PET-OMAD-S (machine-learned potential) run on VTiC2 (space group P4/mmm, no. 123) finished: Hill shear modulus = 171.1 GPa, Hill-averaged Young's modulus = 419.1 GPa, elastic stiffness c11 = 478.8 GPa, elastic stiffness c12 = 176.4 GPa, elastic stiffness c13 = 102.3 GPa, elastic stiffness c33 = 561.9 GPa